r2SCAN+rVV10 predicts that amorphous La60Ti25Zr10Si5 oxide (remark: a learned potential made the glass; this method failed its lab check; its conductivities tend to be low) has a κ at 300 K in the Allen-Feldman model of 0.764 W m-1 K-1 and a thermal diffusivity coefficient at 300 K of 0.341 mm²/s.
r2SCAN+rVV10 predicts that melt-quenched amorphous titanium silicon niobium oxide (Si/(Ti+Si+Nb) = 0.33, Nb/(Ti+Si+Nb) = 0.3) (remark: a learned potential made the glass; this method failed its lab check; its conductivities tend to be low) has a κ at 300 K in the Allen-Feldman model of 0.848 W m-1 K-1 and a thermal diffusivity coefficient at 300 K of 0.405 mm²/s.
r2SCAN+rVV10 gives melt-quenched amorphous SiMgON (36.2 at.% Si, 5.4 at.% Mg, 19.9 at.% O and 38.6 at.% N) (remark: a learned potential made the glass; this method failed its lab check; its conductivities tend to be low) a κ at 300 K in the Allen-Feldman model of 1.25 W m-1 K-1 and a thermal diffusivity coefficient at 300 K of 0.602 mm²/s.
r2SCAN+rVV10 gives amorphous Ge32As28Se40 (remark: a learned potential made the glass; this method failed its lab check; its conductivities tend to be low) a κ at 300 K in the Allen-Feldman model of 0.177 W m-1 K-1 and a thermal diffusivity coefficient at 300 K of 0.123 mm²/s.
r2SCAN+rVV10 predicts that melt-quenched amorphous SiYON (26 at.% Si, 10.1 at.% Y, 57.5 at.% O and 6.4 at.% N) (remark: a learned potential made the glass; this method failed its lab check; its conductivities tend to be low) has a κ at 300 K in the Allen-Feldman model of 0.802 W m-1 K-1 and a thermal diffusivity coefficient at 300 K of 0.399 mm²/s.
r2SCAN+rVV10 gives melt-quenched amorphous Si–Sb–Te–Se (27 at.% Si, 28 at.% Sb, 10 at.% Te and 35 at.% Se) (remark: a learned potential made the glass; this method failed its lab check; its conductivities tend to be low) a κ at 300 K in the Allen-Feldman model of 0.138 W m-1 K-1 and a thermal diffusivity coefficient at 300 K of 0.112 mm²/s.
r2SCAN+rVV10 gives amorphous Al60Y26Si14 oxynitride with 32% N (remark: a learned potential made the glass; this method failed its lab check; its conductivities tend to be low) a κ at 300 K in the Allen-Feldman model of 1.03 W m-1 K-1 and a thermal diffusivity coefficient at 300 K of 0.452 mm²/s.
r2SCAN+rVV10 gives melt-quenched amorphous silicon phosphorus aluminum oxide (P/(Si+P+Al) = 0.3, Al/(Si+P+Al) = 0.1) (remark: a learned potential made the glass; this method failed its lab check; its conductivities tend to be low) a κ at 300 K in the Allen-Feldman model of 0.851 W m-1 K-1 and a thermal diffusivity coefficient at 300 K of 0.501 mm²/s.